Calculated properties

anti-rutile dititanium nitride, r2SCAN-relaxed structure
functional: PBEsol + Boltzmann transport with a constant mean free path
remark: the same calculation in r2SCAN missed its lab check; so anisotropic that a polycrystal's value can lie far from the mean
weak-field ordinary Hall coefficient at 295 K with the magnetic field along the a axis: -2.55 ×10⁻¹⁰ m³/C
low-field ordinary Hall coefficient R_H at 295 K for B ∥ c: 10.1 ×10⁻¹⁰ m³/C
directionally averaged low-field Hall coefficient R_0 at T = 295 K: 1.68 ×10⁻¹⁰ m³/C